Tl5Ca3Cl12 in P-62m | r²SCAN+rVV10 | bare conduction-electron plasma energy E_p 1.14 eV | minimum unscreened ħω_p over polarizations 0.66 eV | energy of the lowest plasmon mode 0.90 eV | energy width of the transparent range above the plasmon 0.93 eV | solar absorptance α_s (opaque) 88 % | daylight transmittance of a 10 nm film 95 %
Ti4Sn2BN in P-3m1 | r²SCAN | bare conduction-electron plasma energy E_p 4.11 eV | minimum unscreened ħω_p over polarizations 2.64 eV | energy of the lowest plasmon mode 15.39 eV | solar absorptance α_s (opaque) 45 % | daylight transmittance of a 10 nm film 21 % | energy width ΔE of the hyperbolic window 0.00 eV
ScPt2Ga2 in P21/m | r²SCAN | bare conduction-electron plasma energy E_p 3.43 eV | minimum unscreened ħω_p over polarizations 2.30 eV | energy of the lowest plasmon mode 14.03 eV | solar absorptance α_s (opaque) 48 % | daylight transmittance of a 10 nm film 25 % | energy width ΔE of the hyperbolic window 0.00 eV
NbCuSn in Pnma | r²SCAN | bare conduction-electron plasma energy E_p 2.02 eV | minimum unscreened ħω_p over polarizations 1.91 eV | energy of the lowest plasmon mode 16.30 eV | solar absorptance α_s (opaque) 46 % | daylight transmittance of a 10 nm film 23 % | energy width ΔE of the hyperbolic window 0.00 eV
PdPtAuTe4 in Imma | r²SCAN+rVV10 | bare conduction-electron plasma energy E_p 2.51 eV | minimum unscreened ħω_p over polarizations 2.38 eV | energy of the lowest plasmon mode 16.88 eV | solar absorptance α_s (opaque) 47 % | daylight transmittance of a 10 nm film 29 % | energy width ΔE of the hyperbolic window 0.00 eV
BaIrZn2Sn in P4/mmm | r²SCAN | bare conduction-electron plasma energy E_p 3.33 eV | energy of the lowest plasmon mode 12.15 eV | solar absorptance α_s (opaque) 58 % | daylight transmittance of a 10 nm film 32 % | energy width ΔE of the hyperbolic window 0.00 eV | average interband dielectric loss factor ε″ over the 800–2500 nm band 8.8
β-Sb2Te3 in C2/m | r²SCAN+rVV10 | bare conduction-electron plasma energy E_p 5.87 eV | minimum unscreened ħω_p over polarizations 1.19 eV | energy of the lowest plasmon mode 5.98 eV | plasmonic figure of merit −ε′/ε″ at 633 nm 0.57 | solar absorptance α_s (opaque) 21 % | daylight transmittance of a 10 nm film 12 %
Zr2Au3 in I4/mmm | r²SCAN | bare conduction-electron plasma energy E_p 2.76 eV | minimum unscreened ħω_p over polarizations 1.94 eV | energy of the lowest plasmon mode 12.27 eV | solar absorptance α_s (opaque) 49 % | daylight transmittance of a 10 nm film 29 % | energy width ΔE of the hyperbolic window 0.00 eV
Ca6PdAg in I4/mmm | r²SCAN | bare conduction-electron plasma energy E_p 3.75 eV | minimum unscreened ħω_p over polarizations 3.69 eV | energy of the lowest plasmon mode 3.98 eV | energy width of the transparent range above the plasmon 0.00 eV | plasmonic figure of merit −ε′/ε″ at 633 nm 1.9 | solar absorptance α_s (opaque) 27 %
Y6Rh5Cu in Cmmm | r²SCAN | bare conduction-electron plasma energy E_p 4.15 eV | minimum unscreened ħω_p over polarizations 3.86 eV | energy of the lowest plasmon mode 10.42 eV | plasmonic figure of merit −ε′/ε″ at 633 nm 0.53 | solar absorptance α_s (opaque) 40 % | daylight transmittance of a 10 nm film 45 %
Sc2RhPdGa4 in Amm2 | r²SCAN | bare conduction-electron plasma energy E_p 4.52 eV | minimum unscreened ħω_p over polarizations 3.98 eV | energy of the lowest plasmon mode 14.42 eV | plasmonic figure of merit −ε′/ε″ at 633 nm 0.11 | solar absorptance α_s (opaque) 43 % | daylight transmittance of a 10 nm film 30 %
Ti5Re4Rh in P4/mmm | r²SCAN | bare conduction-electron plasma energy E_p 5.24 eV | minimum unscreened ħω_p over polarizations 3.93 eV | energy of the lowest plasmon mode 12.82 eV | solar absorptance α_s (opaque) 39 % | daylight transmittance of a 10 nm film 21 % | energy width ΔE of the hyperbolic window 0.00 eV
CaIrIn2Ga2 in Pmma | r²SCAN | bare conduction-electron plasma energy E_p 3.60 eV | minimum unscreened ħω_p over polarizations 3.12 eV | energy of the lowest plasmon mode 13.51 eV | solar absorptance α_s (opaque) 46 % | daylight transmittance of a 10 nm film 14 % | energy width ΔE of the hyperbolic window 0.00 eV
Hf2Hg in I4/mmm | r²SCAN | bare conduction-electron plasma energy E_p 4.02 eV | minimum unscreened ħω_p over polarizations 3.09 eV | energy of the lowest plasmon mode 13.66 eV | solar absorptance α_s (opaque) 49 % | daylight transmittance of a 10 nm film 22 % | energy width ΔE of the hyperbolic window 0.00 eV
ZrCu2Al4 in P21/m | r²SCAN | bare conduction-electron plasma energy E_p 2.74 eV | minimum unscreened ħω_p over polarizations 2.43 eV | energy of the lowest plasmon mode 16.43 eV | solar absorptance α_s (opaque) 43 % | daylight transmittance of a 10 nm film 15 % | energy width ΔE of the hyperbolic window 0.00 eV
Sc4Zr3TaN8 in R-3m | r²SCAN | bare conduction-electron plasma energy E_p 5.86 eV | minimum unscreened ħω_p over polarizations 5.13 eV | energy of the lowest plasmon mode 2.56 eV | energy width of the transparent range above the plasmon 0.13 eV | plasmonic figure of merit −ε′/ε″ at 633 nm 3.8 | solar absorptance α_s (opaque) 27 %
FeCo7 in Fmmm | r²SCAN | bare conduction-electron plasma energy E_p 7.00 eV | minimum unscreened ħω_p over polarizations 6.85 eV | energy of the lowest plasmon mode 12.07 eV | plasmonic figure of merit −ε′/ε″ at 633 nm 0.42 | solar absorptance α_s (opaque) 31 % | daylight transmittance of a 10 nm film 22 %
LaCu2Al2 in I4/mmm | r²SCAN | bare conduction-electron plasma energy E_p 5.22 eV | minimum unscreened ħω_p over polarizations 4.22 eV | energy of the lowest plasmon mode 13.22 eV | plasmonic figure of merit −ε′/ε″ at 633 nm 0.11 | solar absorptance α_s (opaque) 38 % | daylight transmittance of a 10 nm film 26 %
ScBe13 in Fm-3c | r²SCAN | bare conduction-electron plasma energy E_p 4.17 eV | energy of the lowest plasmon mode 18.10 eV | solar absorptance α_s (opaque) 46 % | daylight transmittance of a 10 nm film 25 % | average interband dielectric loss factor ε″ over the 800–2500 nm band 17
HfZnGa6 in P4/mmm | r²SCAN | bare conduction-electron plasma energy E_p 5.85 eV | minimum unscreened ħω_p over polarizations 5.52 eV | energy of the lowest plasmon mode 14.45 eV | plasmonic figure of merit −ε′/ε″ at 633 nm 0.65 | solar absorptance α_s (opaque) 24 % | daylight transmittance of a 10 nm film 9 %
Ti3Ga7 in C2/m | r²SCAN | bare conduction-electron plasma energy E_p 3.77 eV | minimum unscreened ħω_p over polarizations 3.46 eV | energy of the lowest plasmon mode 15.27 eV | solar absorptance α_s (opaque) 43 % | daylight transmittance of a 10 nm film 19 % | energy width ΔE of the hyperbolic window 0.00 eV
RhPt3B in Immm | r²SCAN | bare conduction-electron plasma energy E_p 5.25 eV | minimum unscreened ħω_p over polarizations 4.99 eV | energy of the lowest plasmon mode 23.87 eV | plasmonic figure of merit −ε′/ε″ at 633 nm 0.73 | solar absorptance α_s (opaque) 29 % | daylight transmittance of a 10 nm film 29 %
MoNi3Zn2 in P4/mmm | r²SCAN | bare conduction-electron plasma energy E_p 5.21 eV | minimum unscreened ħω_p over polarizations 4.86 eV | energy of the lowest plasmon mode 13.43 eV | plasmonic figure of merit −ε′/ε″ at 633 nm 0.29 | solar absorptance α_s (opaque) 36 % | daylight transmittance of a 10 nm film 22 %
Co2Te3Se in C2/m | r²SCAN+rVV10 | bare conduction-electron plasma energy E_p 3.88 eV | minimum unscreened ħω_p over polarizations 2.73 eV | energy of the lowest plasmon mode 19.45 eV | solar absorptance α_s (opaque) 45 % | daylight transmittance of a 10 nm film 24 % | energy width ΔE of the hyperbolic window 0.00 eV